MnGa2Si3 [P2, No. 3] by DFT-r2SCAN => density 4.96 g/cm³, energy above competing phases 140 meV/atom, cohesive energy 3.80 eV/atom, states at Fermi level 0.21 per eV per atom
CaMgCu4 [F-43m, No. 216] by revTPSS => density 5.79 g/cm³, states at Fermi level 0.57 per eV per atom
Ge2Se5 [P41212] by r2SCAN+rVV10 => density 4.29 g/cm³, energy above competing phases 64 meV/atom, cohesive energy 3.28 eV/atom
Sr2Mg10Hg2Pb7 [I4mm, No. 107] by DFT-r2SCAN => density 6.37 g/cm³, energy above competing phases 58 meV/atom, cohesive energy 2.21 eV/atom, states at Fermi level 0.12 per eV per atom